AlBiO6Sr2 (Fm-3m) by rev-vdW-DF2 => computed direct band gap 0.473 eV
Al5AsSb4 (R3m), +2% biaxial strain in the (0001) plane, other dimensions held by PBE+D4 => computed direct band gap 0.341 eV